Simulation summary

- B3P2As [Pmm2, #25], neutral B vacancy (V_B) (site 3 of 4), 24-atom cell: GFN1-xTB (tight binding) calculated widest gap near the Fermi level 0.402 eV, calculated gap between filled and empty levels 0.000 eV
- InGa3Al4As8 [Pm]: DFT-PBEsol calculated widest gap near the Fermi level 0.722 eV, calculated gap between filled and empty levels 0.722 eV